Computed values

GGA-PBEsol run on RbLiBr2 (space group No. 71) finished: shear modulus (VRH average) = 5.51 GPa, Young's modulus E in the Hill approximation = 14.90 GPa, Poisson's ratio from the Hill-averaged bulk and shear moduli = 0.352, polycrystalline longitudinal sound velocity = 2.652 km/s, aggregate shear-wave velocity V_S = 1.268 km/s